crystal; symmetry; system; functional; mean outward displacement of first-shell atoms from the defect site [Å]; max. displacement of host atoms [Å]
ordered Na0.5Li0.5NbO3; R3, #146; neutral Na-on-Li antisite defect, supercell of 40 atoms; LDA; 0.079; 0.103
Ge5Si7; P3m1, #156; neutral Ge-on-Si antisite defect (site 1 of 7), supercell of 36 atoms; PBEsol; 0.040; 0.043
TaC; P63mc; neutral C vacancy (site 3 of 3), 36-atom cell; PBE; -0.206; 0.208
MgMnO2; C2/m, #12; neutral Mn-site vacancy, supercell of 32 atoms; r2SCAN; 0.132; 0.267
SnBiSbTe4; R3m; neutral Te vacancy (next to 3 Sb and 3 Sn), 28-atom cell; rev-vdW-DF2; -0.134; 0.235
NbP3TaW; P3m1, #156; neutral W-site vacancy, supercell of 24 atoms; PBE; -0.059; 0.061
HfO4Si; I-4m2, #119; neutral Si-on-Hf antisite defect, (001) biaxial strain ε = +1% (indexed on the ordered crystal's axes), 24 atoms per cell; PBE; -0.266; 0.266
ordered MoS1.5Te0.5; P3m1, #156; neutral S-site vacancy (site 1 of 3), supercell of 24 atoms; rVV10; -0.031; 0.037
HfZrTi2N4; C2/m; neutral Hf vacancy, 32-atom cell; r2SCAN; 0.080; 0.162
AuCuSb; Pmm2, #25; neutral Sb-site vacancy (next to 6 Au and 3 Cu), supercell of 24 atoms; PBEsol; -0.145; 0.647
CdGaInO4; R3m, #160; neutral In-site vacancy, supercell of 28 atoms; PBEsol; 0.223; 0.323
ScGaN2; P3m1; neutral Ga-on-Sc antisite, 36-atom cell; r2SCAN; -0.110; 0.118
ordered SnS1.5Se0.5; P3m1, #156; neutral Se-site vacancy, supercell of 24 atoms; PBE+D3(BJ); -0.001; 0.622
MoB4; Immm; neutral Mo vacancy, 25-atom cell; PBE; -0.055; 0.087
MoAl5; R-3c; neutral Mo-on-Al antisite (next to 10 Al and 2 Mo), 48-atom cell; PBE; -0.031; 0.126
As2In3N; P3m1, #156; neutral N-on-As antisite defect (site 2 of 2), supercell of 24 atoms; LDA; -0.331; 0.337